Formula; Symmetry; System; Functional; Remark; Result; lab value
Hf2N2Se; Immm, #71; -; HSE12; -; "calculated smallest direct gap 3.222 eV; median energy of the optical transitions 6.486 eV"; -
intermetallic TaCoNiGa; F-43m, #216; -; v2-sregTM; -; "density of states within about 0.2 eV of the Fermi level 0.982 states/eV per atom; mean Fermi velocity 2.112 10⁵ m/s"; -
Ga2GeO5; Pnnm, #58; 10 GPa; optPBE-vdW; -; calculated band gap 2.90 eV; -
intermetallic Ti2FeCo2; Immm, #71; ε_[001] = -1%, uniaxial; DFT (PBEsol); -; volume 12.7 Å³/atom; -
intermetallic PdHgIn4; P4/mmm, #123; -; r2SCAN meta-GGA; -; density of states within about 0.4 eV of the Fermi level 0.331 states/eV per atom; -
intermetallic RuNi2Pt2Pd; P4/mmm, #123; -; r2SCAN meta-GGA; doubtful; "density of states within about 0.4 eV of the Fermi level 1.205 states/eV per atom; largest spin moment on one atom 0.904 μB; energy relative to the I-4m2 order -0.330 meV/atom"; -
intermetallic Ag5Au2; I4/mmm, #139; under biaxial strain of +1% in the (100) plane; HSE06 hybrid DFT; -; "energy relative to the unstrained cell 2.059 meV/atom; mean in-plane stress, positive in tension 1.844 GPa"; -
PbGe3S2Te2; R-3m, #166; -; DFT (PBEsol); -; energy of formation -0.23 eV/atom; -
Al2NiIr2MnTi2; P-4m2, #115; -; r2SCAN meta-GGA; -; energy of formation -0.84 eV/atom; -
cesium tantalum vanadium nitride (Cs4TaV3N8); P-4m2, #115; lattice fixed to that of Cs4TaNb3N8; OFR2; doubtful; hole mass (harmonic mean over directions) 0.325 m_e; -
zinc-blende ZnS; F-43m; -; r2SCAN meta-GGA; -; energy of formation -1.00 eV/atom; formation enthalpy -206 kJ/mol (sphalerite, 298 K)
GaIn7Se4S4; P3m1, #156; under biaxial strain of -1.5% in the (0001) plane; HSE06+D3(BJ); -; calculated band gap 1.66 eV; -